Within DFT-r2SCAN, Fe-site Al (AlFe) (site 1 of 2) in Fe<sub>3</sub>O<sub>4</sub> (triiron tetraoxide) (Amm2) (substituted fraction x = 1/18) is found to have a length of lattice vector a of 9.835 Å, a lattice parameter b of 2.773 Å, a c of 9.811 Å, a ⟨d⟩ from the doped site to its 6 NNs of 2.007 Å and a change in average atomic volume of -0.555 %.